Task: estimate the Boltzmann equation in r2SCAN result for YTa3S6 (space group P6_322) (temperature: 300).
Answer: lattice thermal conductivity (κ_xx + κ_yy + κ_zz)/3 at 300 K in r2SCAN 14.9 W/(m K), lowest principal lattice thermal conductivity at 300 K from the phonon Boltzmann equation with r2SCAN force constants 6.26 W/(m K), κ_L anisotropy (max/min) at 300 K from the r²SCAN phonon BTE 3.08, average phonon broadening relative to mode frequency at 300 K from the BTE with the r2SCAN functional 0.32 % and proportion of κ_L due to wave-like phonon tunnelling at 300 K (Boltzmann equation, r2SCAN) 0.78 %

Q: What does r2SCAN+U give for Cd2NiO4(001) (space group P4_122) (NSP calculation) (remark: may be polar)?
A: The E_surf is 1.19 J m-2.